* β-cadmium diphosphide in No. 96: r2SCAN bulk over shear modulus 2.07, longitudinal sound speed 4.98 km/s, transverse sound speed 2.70 km/s, mean sound speed 3.01 km/s, Debye temperature 313 K, minimum lattice thermal conductivity 0.71 W/(m K)
* RbTlI2 in No. 166: r²SCAN+rVV10 formation energy -1.20 eV per atom